Computed values

Crystal & Symmetry & Method & Result \\
\hline
Ti₂MoMn & No. 123 & r²SCAN & colour CIELAB (L*) 80; colour CIELAB (a*) 1; colour CIELAB (b*) 6; colour CIELAB (C*) 6 \\
MgMnRh₄Ga₂ & No. 123 & r²SCAN & mean Bader charge (Mg) 1.61 e; mean Bader charge (Mn) 0.88 e; mean Bader charge (Rh) -0.87 e; mean Bader charge (Ga) 0.49 e \\
MgTiAuIn & No. 99 & r²SCAN & sizes of spin moments (with spin-orbit coupling, Ti) 0.84 μB \\
NH4I3 & Pnma & r2SCAN+rVV10 shifted to the HSE06 gap & calculated onset above band gap 0.07 eV; onset of direct absorption at 10 per μm 2.70 eV; direct absorption at 589 nm 0.00 per μm; efficiency of an ideal solar cell 0.5 μm thick by direct absorption 9.4 % \\